Simulation summary

We ran rev-vdW-DF2//r2SCAN+rVV10 on the reaction Cl(g) → Cl(surface) on monolayer Cl-terminated Ge(111) (one Cl per top Ge atom) after uptake of a further 4.8 Cl atoms per nm² (1.25 nm² supercell) (remark: r2SCAN+rVV10 missed its lab check on metals; a rebuilt layer, which a real surface needn't reach) and found that its average ΔE of reaction over the coverage range from zero to the present coverage is -2.39 eV.